Within DFT-PBE, monoclinic Ag2 Au1 In3 Sn2 (Pm) (on the lattice of Ag2CuIn3Sn2) is found to have a density of states within about 0.2 eV of the Fermi energy of 0.353 states/eV per atom.
tetragonal O2 S1 Sn1 Sr1 (P4/mmm) was studied in DFT-PBE (remark: doubtful), where its density of states within about 0.2 eV of the Fermi energy equals 0.071 states/eV per atom.
Within DFT-PBEsol, orthorhombic Co2 Ni1 Pt3 (Cmmm) is found to have a density of states within about 0.2 eV of the Fermi energy of 1.088 states/eV per atom, a spin polarization ratio near the Fermi energy of -54.42 % and a maximum atom-resolved spin moment of 1.851 μ_B.
orthorhombic O4 Sc1 Ti3 (Cmmm) was studied in DFT-PBEsol, where its density of states within about 0.2 eV of the Fermi energy equals 0.528 states/eV per atom.
Within DFT (r2SCAN), orthorhombic Cu1 Ni4 Y1 (Cmmm) is found to have a density of states within about 0.2 eV of the Fermi energy of 0.843 states/eV per atom.
Mn3Co3In2 (P-4m2) was studied in DFT-PBEsol, where its density of states within about 0.2 eV of the Fermi energy equals 0.732 states/eV per atom and its maximum atom-resolved spin moment equals 3.192 μ_B.
monoclinic Bi2 Ga1 Sb1 Te6 (Cm) (-0.75% biaxial strain in the (100) plane) was studied in rev-vdW-DF2 (remark: doubtful), where its density of states within about 0.2 eV of the Fermi energy equals 0.169 states/eV per atom.
Within RPBE, tetragonal Au1 Na1 O2 Zn1 (I4mm) (at 7.5 GPa) is found to have a density of states within about 0.2 eV of the Fermi energy of 0.142 states/eV per atom.
Within DFT-PBEsol, tetragonal N5 Nb2 Ta2 Zr1 (I4/mmm) (remark: doubtful) is found to have a density of states within about 0.2 eV of the Fermi energy of 0.409 states/eV per atom.
Within revPBE, Ta2Nb3C5 (Immm) (+0.75% uniaxial strain along [100]) is found to have a density of states within about 0.2 eV of the Fermi energy of 0.354 states/eV per atom, an E_strained − E_unstrained of 1.025 meV per atom and a σ (uniaxial, tension positive) of 3.605 GPa.
Within DFT-PBEsol, Ti3VWC5 (R3m) (+4.5% shear strain between [0001] and [1-100]) is found to have a density of states within about 0.2 eV of the Fermi energy of 0.401 states/eV per atom.
Within r2SCAN+rVV10, HgZnSe2 (C2/m) is found to have a density of states within about 0.2 eV of the Fermi energy of 0.345 states/eV per atom.
Within DFT-PBEsol, bcc Mo is found to have a density of states within about 0.2 eV of the Fermi energy of 0.621 states/eV per atom, a Fermi-surface average of vF of 7.984 10⁵ m/s, a VRH shear modulus G of 124.9 GPa, a modulus of elasticity (Hill average) of 326.3 GPa, a second-order elastic constant C11 of 494.4 GPa and a second-order elastic constant C12 of 174.4 GPa. Experiment gives it a shear modulus of 126 GPa (polycrystal, 293 K), a Young's modulus of 324 GPa (bcc, 298 K), a C11 of 450 GPa (bcc) and a C12 of 176 GPa (single crystal, 293 K, ultrasonic).
cubic Na1 Tl1 (Fd-3m) was studied in PW91, where its density of states within about 0.2 eV of the Fermi energy equals 0.397 states/eV per atom and its Fermi-surface average of vF equals 6.636 10⁵ m/s.
tetragonal Ag1 Sb3 V2 (P-4m2) (on the lattice of AgHf2Sb3) was studied in DFT-PBEsol (remark: doubtful), where its density of states within about 0.2 eV of the Fermi energy equals 0.599 states/eV per atom and its spin polarization ratio near the Fermi energy equals 12.05 %.
trigonal Ir2 Si2 Zn1 (P-3m1) was studied in DFT-PBE, where its density of states within about 0.2 eV of the Fermi energy equals 0.316 states/eV per atom.
Within DFT (LDA), MnP-type CrP is found to have a density of states within about 0.2 eV of the Fermi energy of 0.792 states/eV per atom.
Within DFT (r2SCAN), Hf4N3 (I4/mmm) (+0.5% biaxial strain in the (001) plane) is found to have a density of states within about 0.2 eV of the Fermi energy of 0.431 states/eV per atom, an E_strained − E_unstrained of 1.011 meV per atom and an average in-plane stress (tensile positive) of 2.364 GPa.
rhombohedral Co1 Rh1 (R-3m) was studied in vdW-DF-cx, where its density of states within about 0.2 eV of the Fermi energy equals 1.553 states/eV per atom, its Fermi-surface average of vF equals 3.429 10⁵ m/s, its spin polarization ratio near the Fermi energy equals -25.35 % and its maximum atom-resolved spin moment equals 1.799 μ_B.
PtNiS2 (Pmmm) (+3% biaxial strain in the (001) plane) was studied in DFT-PBE (remark: doubtful), where its density of states within about 0.2 eV of the Fermi energy equals 0.130 states/eV per atom and its Fermi-surface average of vF equals 2.171 10⁵ m/s.
TaSnSe4 (P-3m1) (-1.5% biaxial strain in the (0001) plane) was studied in PBE+D3(BJ), where its density of states within about 0.2 eV of the Fermi energy equals 0.315 states/eV per atom, its E_strained − E_unstrained equals 4.715 meV per atom and its average in-plane stress (tensile positive) equals -2.243 GPa.
rhombohedral C1 N1 Zr3 (R-3) (-3% biaxial strain in the (0001) plane) was studied in DFT (LDA), where its density of states within about 0.2 eV of the Fermi energy equals 0.667 states/eV per atom.
A sheet of TiVSe2Te2 (-1% biaxial strain in its plane) was studied in DFT-PBEsol, where its density of states within about 0.2 eV of the Fermi energy equals 0.591 states/eV per atom, its spin polarization ratio near the Fermi energy equals 32.58 %, its maximum atom-resolved spin moment equals 1.085 μ_B, its E_strained − E_unstrained equals 1.682 meV per atom and its average in-plane stress (tensile positive) equals -0.732 N/m.
Within LDA (VWN), tetragonal Fe3 Pd2 Pt1 (P4/mmm) is found to have a density of states within about 0.2 eV of the Fermi energy of 0.695 states/eV per atom, a spin polarization ratio near the Fermi energy of -54.11 % and a maximum atom-resolved spin moment of 2.909 μ_B.
monoclinic As2 Nb1 P2 W1 (Cm) (-1.5% uniaxial strain along [001]) was studied in DFT (r2SCAN), where its density of states within about 0.2 eV of the Fermi energy equals 0.423 states/eV per atom, its E_strained − E_unstrained equals 2.591 meV per atom and its σ (uniaxial, tension positive) equals -3.320 GPa.
tetragonal La1 Ni1 O4 Sc1 (I4mm) (at 6 GPa) was studied in DFT-PBEsol, where its density of states within about 0.2 eV of the Fermi energy equals 0.258 states/eV per atom, its spin polarization ratio near the Fermi energy equals -59.73 % and its maximum atom-resolved spin moment equals 0.271 μ_B.
Within DFT-PBEsol, trigonal ordered In1.5Al0.5NP (P3m1) (on the lattice of Ga3AlN2P2) is found to have a density of states within about 0.2 eV of the Fermi energy of 0.118 states/eV per atom.
Within DFT (LDA), monoclinic ordered PtPdGe0.5Si1.5 (Pm) is found to have a density of states within about 0.2 eV of the Fermi energy of 0.244 states/eV per atom.
Within DFT (r2SCAN), a sheet of TiTe2 is found to have a density of states within about 0.2 eV of the Fermi energy of 0.373 states/eV per atom.
Within AM05, cubic Al1 Nb1 W2 (Fm-3m) is found to have a density of states within about 0.2 eV of the Fermi energy of 0.864 states/eV per atom and a Fermi-surface average of vF of 4.643 10⁵ m/s.
Within DFT-PBEsol, ThCo2Sn2 (P4/nmm) (spins alternating (100) planes) is found to have a density of states within about 0.2 eV of the Fermi energy of 1.093 states/eV per atom, a maximum atom-resolved spin moment of 0.000 μ_B and an energy relative to the ferromagnetically initialized state of 20.71 meV per Co atom.
Within DFT (r2SCAN), trigonal C3 Si3 Sn2 Zr2 (P3m1) (at 2 GPa) is found to have a density of states within about 0.2 eV of the Fermi energy of 0.491 states/eV per atom.